Calculated properties

r2SCAN+rVV10 gives Yb5Rb2Si12 (P-4m2) (no spin) a density of 5.17 g/cm³, a cohesive energy of 4.17 eV/atom and a states at Fermi level of 0.374 per eV per atom.

r2SCAN+rVV10 gives CaN (C2/m) a density of 2.59 g/cm³, an energy above competing phases of -13 meV/atom and a cohesive energy of 4.41 eV/atom.

When BiAsO4 (I41/a) is measured, the density is 7.64 g/cm³ (tetrarooseveltite, scheelite type, from X-ray cell). r2SCAN+D4 predicts that bismuth(III) arsenate (I41/a) has a density of 7.67 g/cm³ and an energy above competing phases of -144 meV/atom.

r2SCAN+rVV10 gives Sc2CBr2 (R-3m) a density of 4.38 g/cm³, an energy above competing phases of -56 meV/atom and a cohesive energy of 5.35 eV/atom.